compound & space group & case & functional & result \\
\hline
W$_{3}$MoSi$_{8}$ & C2/m & +1.5% equibiaxial strain in (001) & GGA-PBEsol & mean atomic volume 13.7 Å³ per atom \\
SnSiO$_{4}$ & Cc & uniaxial strain ε = -1% along [100] & GGA-PBE & theoretical E$_{g}$ 2.78 eV \\
AuTlMn$_{3}$O$_{8}$ & Cm & - & r²SCAN & magnetic moment 0.68 μB per atom \\
dibarium nitride & R$\bar{3}$m & - & PET-MAD-S 1.6 (machine-learned potential) & formation energy per atom -0.62 eV atom⁻¹ \\